Simulation summary

In2Sc3Mg, (110) slab, ~8 Å thick, outermost In replaced by Tl
functional: DFT (r2SCAN)
N(E) within ~0.2 eV of E_F: 1.177 states/eV per atom

Al5Ru6Nb(001) slab [#71], film thickness 19.1 Å
functional: hybrid DFT (HSE06)
N(E) within ~0.2 eV of E_F: 0.448 states/eV per atom

TiSTe [#166], 2D sheet, 1 ML
functional: HSE06+D3(BJ)
N(E) within ~0.2 eV of E_F: 0.284 states/eV per atom

Ag3Co4Ir [#156]
functional: DFT-PBEsol
N(E) within ~0.2 eV of E_F: 0.756 states/eV per atom
degree of spin polarisation around E_F: -28.95 %
G_H: 64.46 GPa
Hill Young's modulus E_H: 173.5 GPa
c11: 328.9 GPa
c12: 158.1 GPa

Zn2Ir3(10-11) slab [#166], film thickness 9.4 Å
functional: DFT-PBEsol
N(E) within ~0.2 eV of E_F: 0.909 states/eV per atom

Au2GeBi2 [P-1], (010) surface, 18.0 Å film
functional: vdW-DF3-opt1
N(E) within ~0.2 eV of E_F: 0.425 states/eV per atom

WFePt2 [I4/mmm], (100) surface, 5.7 Å film
functional: hybrid DFT (HSE06)
N(E) within ~0.2 eV of E_F: 0.401 states/eV per atom
degree of spin polarisation around E_F: -20.86 %
maximum site-projected spin moment: 3.521 μ_B

PtIrGe4, (110) slab, ~8 Å thick, outermost Ir replaced by Pd
functional: DFT-PBEsol
N(E) within ~0.2 eV of E_F: 0.403 states/eV per atom

PdPt2B(110) slab [#63], film thickness 9.7 Å
functional: hybrid DFT (HSE06)
N(E) within ~0.2 eV of E_F: 0.398 states/eV per atom

GaSrSb(100) slab [#62], film thickness 12.1 Å
functional: DFT-PBEsol
N(E) within ~0.2 eV of E_F: 0.341 states/eV per atom

AlCu2Ba(10-10) slab [#194], film thickness 11.1 Å
functional: DFT (r2SCAN)
remark: doubtful
N(E) within ~0.2 eV of E_F: 0.447 states/eV per atom

IrRuMgGe [#216]
functional: DFT-PBEsol
N(E) within ~0.2 eV of E_F: 0.404 states/eV per atom
average Fermi velocity: 6.300 10⁵ m/s
G_H: 96.37 GPa
Hill Young's modulus E_H: 250.8 GPa
c11: 346.5 GPa
c12: 142.0 GPa

NbF4 [#139], 2D sheet, 1 ML
functional: HSE06+D3(BJ)
N(E) within ~0.2 eV of E_F: 0.269 states/eV per atom

Al3PdSc3Si2(10-10) slab [#189], film thickness 5.7 Å
functional: DFT-PBEsol
N(E) within ~0.2 eV of E_F: 0.419 states/eV per atom

Au2InSn [R3m]
functional: HISS
N(E) within ~0.2 eV of E_F: 0.318 states/eV per atom
average Fermi velocity: 12.25 10⁵ m/s

PtCoSi(110) slab [#216], film thickness 3.9 Å
functional: DFT (r2SCAN)
N(E) within ~0.2 eV of E_F: 0.408 states/eV per atom
degree of spin polarisation around E_F: -7.35 %
maximum site-projected spin moment: 1.560 μ_B